DFT results

When fluorite-type Sn2Pt is calculated with DFT (r2SCAN), the crystallographic density Dx is 10.56 g/cm3, the decomposition energy (negative if stable) is -12 meV per atom, the energy of cohesion is 4.51 eV per atom and the D(EF) is 0.30 per eV per atom.